Simulation summary

We ran r2SCAN on a CaPdIn(001) slab (space group Pnma) (terminated by Ca over Pd) and found that its directionally averaged tensile surface stress is 0.6 N/m. We ran HSE06 on the (110) surface of defect chalcopyrite ZnGa2Se4 (space group I-4) (ending in half a plane of GaSe2 over Se, from the bulk band edges) and found that its E$_{vac}$ − E$_{VBM}$ is 6.9 eV. We ran r2SCAN on a Ta$_6$Mo$_5$Mn(001) slab (space group Immm) (terminated by Ta$_2$Mo$_2$ over Ta$_2$MoMn) and found that its vacuum work function is 4.7 eV. When the (100) surface of Cr2B (space group I4/mcm) (ending in half a plane of B over Cr) is calculated with r2SCAN, the surface energy is 4.1 J/m^2. We ran HSE06 on N on O's site in wolframite InTaO4 (space group P2/c) (site 4g at 0.29 0.4 0.06) and found that its transition level ε(2+/3+) measured from the VBM is 1.05 eV, its transition level ε(2+/3+) measured down from the CBM is 4.25 eV, its transition level ε(−/0) measured from the VBM is 2.21 eV and its transition level ε(−/0) measured down from the CBM is 3.09 eV. We ran r2SCAN+U on a wolframite-type manganese tungstate(011) slab (terminated by O over Mn, from the bulk band edges) and found that its E$_{vac}$ − E$_{VBM}$ is 5.5 eV. We ran DD-RSH-CAM on substitutional nitrogen in tellurium (space group R-3) and found that its transition level ε(−/0) measured from the VBM is 0.00 eV and its transition level ε(−/0) measured down from the CBM is 0.70 eV. When a phenakite-type FLiBe(10-11) slab (terminated by Be over Li) is calculated with r2SCAN, the Δz of surface Be (positive away from the slab center) is -1.51 Å. We ran HSE06 on a scandium-on-strontium antisite in calcium ferrite-type strontium scandate (remark: further charges may be stable) and found that its transition level ε(0/+) measured from the VBM is 4.48 eV and its transition level ε(0/+) measured down from the CBM is 0.67 eV. When Ag2HgSnSe4 (space group Pmn21) is calculated with r2SCAN+rVV10, the NN Sn–Se separation is 2.54 Å, the NN Ag–Se separation is 2.60 Å and the NN Hg–Se separation is 2.63 Å. We ran r2SCAN with HSE06 band edges on a lithium substitutional on magnesium in ordered Mg$_{0.75}$Zn$_{0.25}$O (space group P-43m) (in the growth that favours it most) (remark: further charges may be stable) and found that its midgap formation energy is 0.83 eV. When a dilute Sb solute in Ti5Si (space group R32) is calculated with r2SCAN (remark: it replaces Si; with a chemical potential of -2.14 eV for the replaced atom), the solution energy relative to the elemental solute is -1.71 eV.